ZnBa$_3$ON$_2$ (P4/mmm) was studied in r2SCAN meta-GGA, where its square root of the c-axis mean-square displacement (MSD) of N at 298 K equals 0.113 angstrom and its rms thermal displacement of N atoms normal to the c axis at 298 K equals 0.121 angstrom. Within r2SCAN meta-GGA, ordered Hf$_{0.75}$Ti$_{0.25}$N (R$\bar{3}$m) is found to have an rms vibrational amplitude of hafnium along a single axis at T = 0 K of 0.027 angstrom, an rms vibrational amplitude of titanium along a single axis at T = 0 K of 0.042 angstrom and an rms vibrational amplitude of nitrogen along a single axis at T = 0 K of 0.050 angstrom.